Simulation summary

HSE06-D3(BJ)//r2SCAN+rVV10 run on Ge(111) surface with each topmost Ge atom bonded to one H atom, etch step (*Ge)SiCl3 + HF(g) → *GeH + SiCl3F(g) (HF breaking the last Si-Ge back bond), A_cell = 1.25 nm² (remark: r2SCAN+rVV10 missed its lab check on barriers) finished: E(TS) − E(adsorbed reactants) = 1.98 eV, energy of the transition state with respect to the infinitely separated reactants = 1.79 eV, activation energy of the reverse reaction starting from the adsorbed products = 2.59 eV
r2SCAN+rVV10 run on hydroxylated hexagonal La2O3(0001) surface with 10.0 OH/nm², reaction O-H* + O-TiCl3* → (O)2TiCl2* + HCl (later ligand exchange; following O-H* + TiCl4 → O-TiCl3* + HCl; the grafted Ti is bonded to one O and two OH of the surface), in-plane supercell area 1.20 nm² (remark: this method missed its lab check on barriers; no saddle was found) finished: ΔE‡ = 1.53 eV
RPBE//r2SCAN+rVV10 run on amorphous Ta2O5 with 4.7 OH per nm², reaction O-H* + O-TaCl4* → (O)2TaCl3* + HCl (later ligand exchange; following O-H* + TaCl5 → O-TaCl4* + HCl; the grafted Ta is bonded to one O of the surface; one surface proton has also moved), 1.27 nm² cell (remark: r2SCAN+rVV10 missed its lab check on barriers; may be largely strain; one patch of a glass that a learned potential made) finished: ΔE‡ = 0.80 eV, reverse reaction barrier relative to the adsorbed product state = 0.30 eV
rev-vdW-DF2 on r2SCAN+rVV10 geometries run on ZnSnO3 (amorphous), reaction Zn-O + H2 → Zn-H + H-O of one molecule with one Zn-O bond, bond with min. E_TS among those tested (remark: barely checked against measurements; a learned potential made the glass; probably about 0.2 eV too low, to judge by coupled cluster on molecules; the search is unsure in glasses with a metal; reducing the cations instead may be far more favourable; the molecule may have easier ways to react) finished: reaction barrier measured from the molecule's most stable state beside the bond = 0.31 eV
ωB97M-V//r2SCAN+rVV10 run on GaAs(110) surface without adsorbates, reaction AsH3(g) → AsH2* + H* (dissociative adsorption; AsH2 goes to the Al atom and H to the As atom) at two bonded surface atoms (bare Al and bare As), in-plane supercell area 1.35 nm² (remark: r2SCAN+rVV10 missed its lab check on barriers; a higher saddle may lie on the way) finished: surface reaction barrier from the adsorbed reactant, E_act = 1.42 eV, E_TS − E(separated reactants) = 0.61 eV, reverse activation energy = 0.94 eV
r2SCAN+rVV10 run on TiN(111) with a full monolayer of NH in the next-layer N positions, reaction N-H* + AlCl3 → N-AlCl2* + HCl (first ligand exchange), in-plane supercell area 0.93 nm² (remark: this method missed its lab check on barriers) finished: surface reaction barrier from the adsorbed reactant, E_act = 0.94 eV, E_TS − E(separated reactants) = -1.11 eV, reverse reaction barrier relative to the adsorbed product state = 0.17 eV, overall reaction barrier, maximum energy rise from any state to a subsequent state, including product desorption = 1.20 eV
PBE0-D3(BJ) on r2SCAN+rVV10 geometries run on amorphous As2Se3, reaction As-Se + H2 → As-H + H-Se of one molecule with one As-Se bond, at the bond with the lowest transition state found (remark: barely checked against measurements; a learned potential made the glass; probably about 0.2 eV too low, to judge by coupled cluster on molecules) finished: reaction barrier measured from the molecule's most stable state beside the bond = 1.00 eV
RPBE//r2SCAN+rVV10 run on α-cristobalite SiO2(101) with 4.9 single silanols per nm², etch step (*O)3Si(NH2) + HCl(g) → (*O)3SiCl + NH3(g) (HCl replacing NH2), 1.63 nm² cell (remark: r2SCAN+rVV10 missed its lab check on barriers; a higher saddle may lie on the way; the saddle covers only a later part of the step) finished: E(TS) − E(adsorbed reactants) = 0.89 eV
RPBE//r2SCAN+rVV10 run on Pt(111) precovered with a quarter monolayer of fcc-hollow O in a (2×2) arrangement, reaction Pt(MeCp)Me3 → C9H15Pt* + H* (dissociative adsorption), in-plane supercell area 1.07 nm² (remark: r2SCAN+rVV10 missed its lab check on barriers; its electronic state is in doubt) finished: surface reaction barrier from the adsorbed reactant, E_act = 0.94 eV, E_TS − E(separated reactants) = 1.34 eV, reverse activation energy = 0.42 eV, energetic span δE, max(E_j − E_i) with state j after state i = 1.34 eV
r2SCAN+rVV10 run on otherwise clean InSb(110) surface, reaction AsH2C(CH3)3(g) + CH3* → AsHC(CH3)3* + CH4(g) (exchange with a surface group; the molecule's H atom bonds to the surface group's C atom, and the rest of the molecule stays on the surface) at a surface In atom, adjacent Sb-H group, surface supercell of 1.80 nm² (remark: not checked against measurements) finished: surface reaction barrier from the adsorbed reactant, E_act = 1.10 eV, E_TS − E(separated reactants) = 0.17 eV, reverse reaction barrier relative to the adsorbed product state = 1.40 eV
RPBE//r2SCAN+rVV10 run on otherwise clean Si0.5Ge0.5(001)-(2×1) strained to the Si lattice constant (−2.0%), reaction AlCl2* → AlCl* + Cl* (decomposition of an adsorbed fragment; the group's Cl moves to a surface Si atom that is two bonds from its site, and its Al atom bonds to a surface Si atom that is bonded to its site) at the two atoms of one dimer (Si-AlCl2 and Si-Cl), in-plane supercell area 2.36 nm² (remark: r2SCAN+rVV10 missed its lab check on barriers; one random arrangement of the alloy; the surface rearranged as it relaxed) finished: ΔE‡ = 0.03 eV, reverse activation energy = 0.00 eV
HSE06-D3(BJ)//r2SCAN+rVV10 run on clean AlSb(110), reaction GaCl3(g) → GaCl2* + Cl* (dissociative adsorption; GaCl2 goes to the Sb atom and Cl to the Al atom) at two bonded surface atoms (bare Al and bare Sb), 1.61 nm² cell (remark: r2SCAN+rVV10 missed its lab check on barriers; the saddle may be that of another motion) finished: surface reaction barrier from the adsorbed reactant, E_act = 0.54 eV, E_TS − E(separated reactants) = -2.21 eV